Calculated properties

* I:CdSe in the wurtzite (P6₃mc) structure at [I] = 4.9×10²⁰ cm⁻³, i.e. 2.78% of the Se sites, periodic impurity array (q = 0), undoped r2SCAN+rVV10 latt. params., w/o SOC: r2SCAN (remark: the same calculation in HSE06 missed its lab check) conductivity effective mass along c (pristine host, rigid-band model, same electron density) 0.311 m_e, optical effective mass normal to c of the undoped host at the same electron density in the rigid-band approximation 0.345 m_e
* a-InGaZnO (In:Ga:Zn = 1:2:1), O atom (neighbours Zn at 1.86 Å (which has 4 O), Zn at 1.93 Å (4 O), In at 2.08 Å (4 O); 2.63 Å from the defect) at an O vacancy holding one H (charge -1; as H on metal; the missing O was bonded to 1 In, 1 Ga and 1 Zn; nearest metals Ga at 1.6 Å, Zn at 1.7 Å, In at 2.5 Å, Zn at 3.2 Å and Ga at 3.2 Å): HSE06 on r2SCAN geometries (remark: such values missed their lab check; a learned potential made the glass; metals trap two of the electrons, and in HSE06 such forms are almost never as stable as charge +1) ¹⁷O quadrupole coupling constant (C_Q) 4.53 MHz, electric-field-gradient (EFG) asymmetry η 0.29
* amorphous SiO2 with 1.4 free OH per nm², one impact of a neutral 35 eV Ar atom, incident along the normal, on a line that passes 0.34 Å from O 0.6 Å below the top and 1.46 Å from Si 1.2 Å below the top, slab at 0 K, depths below the host's highest atom, negative above it: r2SCAN molecular dynamics (remark: one trajectory, not a mean; a learned potential made the glass) nearest-neighbor distance d_NN of the projectile at 38.3 fs 1.98 Å, nearest-neighbor distance d_NN of the projectile at 51.6 fs 2.35 Å, nearest-neighbor distance d_NN of the projectile at 92.1 fs 3.04 Å, nearest-neighbor distance d_NN of the projectile at 135.4 fs 2.19 Å, nearest-neighbor distance d_NN of the projectile at 216.9 fs 2.67 Å, nearest-neighbor distance d_NN of the projectile at 325.6 fs 2.44 Å
* wurtzite Al0.75Sc0.25N with Zr on 6.25% of the cation sites and compensating vacancies on 2.08% of the cation sites, (0001) film at -1% biaxial strain, one quasi-random Al32Sc12Zr3N48 cell, lowest unconstrained path found for polarization reversal in 48 formula units: HSE06 on r2SCAN+rVV10 geometries (remark: not checked against measurements) transition-state energy for polarization switching, relative to the initial polar state 61.1 meV per formula unit
* clean c-TaN(100) with a distorted structure, C atom (bonded to 3 H and C; one of 2 alike) of intact adsorbed AlMe2(OiPr), at a coverage of 0.65/nm²: RPBE ΔSCF on r2SCAN+rVV10 geometries (remark: its lab check passed, but had no case like this; the thin slab distorts; the surface is metastable, as it has a lower form; the slab is probably too thin, so it may be 0.4 eV off; the hole is probably overscreened in this small cell) C 1s binding energy (referenced to the Fermi level, calibrated to one measured line) 285.89 eV
* model 2 of an amorphous SiO₂ film on amorphous InGaZnO₄, Si atom (bonded to 3 O at 1.63 to 1.64 Å and 1 N at 1.70 Å; bonded to the added N; 5.7 Å into the amorphous SiO2 from the other interface) at an O vacancy with added NH (charge 0; 6.3 Å into the amorphous SiO2 from the interface) in a stack: HSE06 ΔSCF (remark: atoms' shifts narrowly missed their lab check; one small model of the interface; the frozen core made Si's shifts 12% too large in test molecules) Si 2p BE shift vs. the same atom without the defect -0.40 eV
* cubic ruthenium monosilicide (space group Pm3̄m), vacancy-assisted Cu migration, Ru-site substitutional–vacancy pair, vacancy also on the Ru site: PBEsol on r2SCAN geometries (remark: not checked against measurements) solute–vacancy binding energy (positive = attractive) 0.09 eV
* amorphous In-Ga-Zn oxide (In:Ga:Zn = 2:3:1), O atom (neighbours Ga at 1.82 Å (which has 4 O), Ga at 1.88 Å (4 O), In at 2.23 Å (6 O); 1.76 Å from the defect) at an O vacancy (charge +2; the missing O was bonded to 1 In and 2 Ga; nearest metals Ga at 1.9 Å, Ga at 2.3 Å, In at 2.5 Å, In at 3.0 Å and Ga at 3.2 Å): LAK with a full core hole on r2SCAN geometries (remark: such values missed their lab check; a learned potential made the glass) shift in the O K-edge absorption threshold with respect to the same atom without the defect 0.09 eV, O K-edge NEXAFS centroid shift referenced to the same atom without the defect -0.38 eV
* polar orthorhombic (Pca21) ZrO₂ with Si on 3.12% of the cation sites and Sn on 3.12% of the cation sites, σ = 0, Zr₃₀SiSnO₆₄ SQS (one configuration), homogeneous P reversal through Pbcm, O anions traversing the metal planes: r2SCAN+rVV10 (remark: not checked against measurements) transition-state energy for polarization switching, relative to the initial polar state 145.1 meV per formula unit, energy offset of the reversed-polarization state from the starting state, without dopant migration -3.2 meV per formula unit, ½ΔP on switching, c-axis component 80.2 μC/cm²
* pristine AlN(101̄0), reaction SiH2Cl2(g) → SiH2Cl* + Cl* (dissociative adsorption; SiH2Cl goes to the N atom and Cl to the Al atom) at two bonded surface atoms (bare Al and bare N), 1.23 nm² surface cell: r2SCAN+rVV10 (remark: the path is probably at a poor site) length of the newly formed Si–N bond in the product 1.72 Å, length of the newly formed Cl–Al bond in the product 2.15 Å
* tetragonal tungsten disilicide (space group I4/mmm), Si self-interstitial (Siᵢ): PBEsol (remark: not checked against measurements; may not be converged with the cell's size) effective defect formation energy in the stoichiometric compound at 300 °C 5.93 eV
* Si substituting for Cu at the coincidence interface of Al-terminated θ-CuAl2(001) with Ti(0001), one solute atom per 1.08 nm², matched at 3:15 surface cells, rotated by 15°, Ti strained by 0.1% and -3.6%: r2SCAN (remark: this method missed its lab check; an idealized interface, with no sites tried inside the Ti; the partner has distorted; the host has moments that may be an artifact; the interface was relaxed in a higher electronic state; the conductor would break within itself first; the fracture surfaces are metastable) Rice-Wang change in cleavage work per impurity atom (negative when embrittling), impurity left on the Ti side of the cleaved interface 0.41 eV, change in work of separation per area for cleavage that leaves the solute on titanium 0.06 J m-2
* reaction Al(CH3CH(CH2)CH3)2(acac)* → Al(CH3CH(CH2)CH3)(acac)* + CH3CH(CH2)CH3* on Al/Cu-terminated η2-CuAl(001) (axes b < c < a), acac: acetylacetonate: RPBE//rev-vdW-DF2 barrier height from the adsorbed reactant to the transition state 0.55 eV, apparent activation energy relative to the gas-phase reactant 0.39 eV
* surface decomposition of CH₃CH₂CH₃* to CH₃CHCH₃* + H* on the Al termination of NiAl(100): optB88-vdW//rev-vdW-DF2 (remark: the same calculation in rev-vdW-DF2 missed its lab check) barrier height from the adsorbed reactant to the transition state 0.94 eV, apparent activation energy relative to the gas-phase reactant 0.61 eV
* Si on Ga's site in free-standing monolayer GaTe: HSE06 (remark: such sites, shapes and spins missed their lab check) total spin magnetization for charge state -1 0.0 Bohr magnetons, minimum Si–Ga distance for defect charge -1 2.45 Å, Si Bader charge, charge state -1 0.35 e
* initially clean Au(100) after adsorption of 11.9 S atoms per nm², surface unit cell of 1.34 nm²: r2SCAN+rVV10 (remark: a rebuilt layer, which a real surface needn't reach) mean QTAIM (Bader) atomic charge in the starting surface, surface Au subsequently bonded to 1 added S 0.04 e, mean atoms-in-molecules (AIM) Bader charge after the modification for surface Au having 1 added S in its coordination shell 0.09 e, mean Au–Au back-bond length before modification, for back bonds that stay intact, surface Au bonded to 1 of the added S 2.900 Å, ⟨d(Au–Au)⟩ of the intact back bonds after modification for surface Au bonded to 1 of the added S atoms 2.877 Å
* β-Si₃N₄(0001) with NH₂ and NH coverages of 6.0 and 6.0 nm⁻², band of the scissor of NH2 bonded to Si (one mode per cell) at the reacting site before the step N-H* + SiCl4 → N-SiCl3* + HCl, 1.5 nm² supercell: rev-vdW-DF2 (remark: such values missed their lab check in r2SCAN+rVV10) harmonic frequency 1479 cm⁻¹
* O vacancy near the amorphous La₂O₃/amorphous HfO₂ interface, distance to interface 1 = 5.4 Å, in a-HfO₂, Hf coordination number 3, E_F − E_VBM(a-La₂O₃) = 0, μ from the O₂ molecule: r2SCAN (remark: one site in one model; not checked against measurements) formation energy (q = 0) 6.24 eV, formation energy (q = -2) 13.12 eV
* wurtzite GaN (space group P63mc), Sc on Ga's site next to interstitial N, charge +2, spin 1/2, about Cs symmetry, nucleus: Ga with 4 N at 1.91 to 2.01 Å, 4.54 Å from the atom with the most spin, mean of 2 alike: HSE06 (remark: the sign means little, as η is near 1) ⁶⁹Ga quadrupolar coupling constant C_Q 19.8 MHz, EFG asymmetry (V_xx − V_yy)/V_zz 0.99
* amorphous In-Ga-Zn oxide (In:Ga:Zn = 4:1:1), In atom (bonded to 6 O; 3.77 Å from the defect) at interstitial H (charge -1; as a hydroxyl; nearest metals In at 2.6 Å, In at 2.7 Å, In at 2.8 Å, Zn at 3.2 Å and In at 3.2 Å): r2SCAN (remark: not checked against measurements; a learned potential made the glass; it may ionize in a larger cell; metals trap two of the electrons, and in HSE06 such forms are almost never as stable as charge +1; without the cell's charged background, about 0.2 eV higher per unit of positive charge; with the core hole its sign may differ) initial-state In 1s core-level binding energy shift relative to the In average in the defect-free film -0.41 eV, initial-state In 1s core-level binding energy shift relative to the same atom in the defect-free structure 0.12 eV
* H interstitial near the amorphous HfO₂/amorphous In₂O₃ interface, host a-HfO₂, depth from interface 1: 3.4 Å, bonded neighbors: 1 O at q = +1, 2 Hf at q = -1, Fermi level: VBM of a-In₂O₃, reservoir: H₂ molecules: HISS (remark: one site in one model; its depth differs with its charge; not checked against measurements) formation energy (q = +1) -4.09 eV
* O interstitial near the amorphous Al₂O₃/amorphous InGaZnO₄ interface, 6.0 Å into a-InGaZnO₄ from interface 2, q = +2: 2 O neighbours, q = -2: 1 Ga + 3 In + 1 Zn neighbours: r2SCAN (remark: one site in one model; a metastable level in HSE06; the glass itself may hold the carrier; the defect moves or rebonds away from this site; the same calculation in HSE06 missed its lab check) thermodynamic charge-state transition energy (0/-1) measured from the valence band top of amorphous InGaZnO₄ 1.16 eV
* the reaction SiHCl3* → SiCl3* + H* on Si-terminated NiSi2(111) precovered with 1.7 PF3 per nm², 1.15 nm² cell: harmonic transition-state theory on RPBE//rev-vdW-DF2 (remark: may be too fast, as any rise to the separated fragments isn't counted) log10 γ (reaction probability per gas-phase collision with the surface, no blocking by the layer, 300 °C) -10.7
* gaseous MoF3Cl3, name: trichlorotrifluoromolybdenum: binary-encounter-Bethe (BEB) theory on G0W0 levels//ωB97X-D3(BJ) (remark: not checked against measurements) total electron-impact ionization cross section at the peak 17.3 Å², electron energy at the ionization cross section maximum 86 eV
* rock-salt magnesium oxide, Li substituting for Mg paired with Ti substituting for Mg (Li(Mg)–Ti(Mg)), q = 0, S = 1/2, approximate Cs symmetry: r2SCAN on HSE06 geometries summed spin population Σρ(Li) 0.00 electrons, summed spin population Σρ(Mg) 0.01 electrons, summed spin population Σρ(O) 0.10 electrons, summed spin population Σρ(Ti) 0.88 electrons
* AlN (wurtzite), Sr content 12.5% and Hf content 12.5% of cation sites, 0 GPa, Al₃₆Sr₆Hf₆N₄₈ quasirandom supercell, single configuration, one polar domain: HSE06 (remark: the same calculation in r2SCAN+rVV10 missed its lab check) d33 8.2 pm/V, d31 -3.6 pm/V, d15 -3.9 pm/V, d33,f piezo coefficient of a clamped thin film (c-axis direction) 5.19 pm/V
* Mo(110) (clean), band of the wag of H bonded to Mo and Si (one mode per cell) at the reacting site after the step SiH4 → SiH3* + H*, 1.1 nm² supercell: rev-vdW-DF2 (remark: such values missed their lab check in r2SCAN+rVV10; the product may have lower forms) harmonic frequency 330 cm⁻¹
* amorphous In-Ga oxide (In:Ga = 1:5), Ga atom (neighbours O at 1.83, 1.90, 2.12 and 2.24 Å; H at 1.58 Å; nearest metal Ga at 2.88 Å; 1.58 Å from the defect) at an O vacancy holding two H (charge +2; as one H on metal and a hydroxyl; the missing O was bonded to 3 Ga; nearest metals Ga at 1.9 Å, Ga at 2.2 Å, Ga at 2.3 Å, In at 3.5 Å and Ga at 3.7 Å): r2SCAN (remark: such values missed their lab check; a learned potential made the glass) C_Q (e²qQ/h) of ⁷¹Ga 32.2 MHz, electric-field-gradient (EFG) asymmetry η 0.22
* GaAs (space group F-43m), ordered alloy with Mn on 1 of 8 Ga sites, neutral Ga7MnAs8 cell of symmetry F-43m, in tension along [111], other stresses relaxed: r2SCAN length of the most stretched Ga–As bond at 12.5% tensile strain 2.721 Å, length of the most stretched Ga–As bond at 15% tensile strain 2.815 Å, length of the most stretched Ga–As bond at 16.6% tensile strain 2.895 Å, length of the most stretched Ga–As bond at 17.5% tensile strain 2.940 Å, length of the most stretched Ga–As bond at 18.8% tensile strain 3.017 Å, length of the most stretched Ga–As bond at 20% tensile strain 3.508 Å
* bare TiN(100), Si atom (in C2H6ClSi; bonded to 2 C and Cl, and to Ti of the surface) of reacted SiMe2Cl2 (split into C2H6ClSi (on Ti) and Cl (on Ti)), coverage 0.86 per nm²: r2SCAN+rVV10 (remark: other products may be lower) silicon–carbon bond length 1.88 Å, silicon–chlorine bond length 2.26 Å, d(Si–Ti_surf) 2.62 Å, perpendicular height above the outermost heavy atom of the adsorbate-free substrate 2.5 Å
* 8-formula-unit perovskite SrZrO₃ cell containing 2 Y in place of Zr and 1 vacant O site, cell relaxed to zero stress, most favorable configuration found, in space group Pm, pseudocubic coordinate system with a ≤ b ≤ c: r2SCAN+rVV10 (remark: not checked against measurements; includes local shifts around the defects) mean Zr polar displacement ⟨u_a⟩ 0.000 Å, avg. Zr polar shift ∥ b 0.025 Å, polar displacement parallel to c averaged over zirconium sites 0.029 Å
* otherwise H-terminated Si(110), reaction Si3H8(g) → Si2H5* + SiH3* (dissociative adsorption) at two top atoms that face each other across a trough (bare Si and bare Si), surface cell area 1.25 nm²: HSE06-D3(BJ)//r2SCAN+rVV10 (remark: r2SCAN+rVV10 missed its lab check on barriers) activation energy from the adsorbed state 0.51 eV, TS energy vs. separated reactants -0.11 eV, activation energy of the reverse reaction 2.71 eV, overall energy barrier (largest rise from any state to a later one) 0.51 eV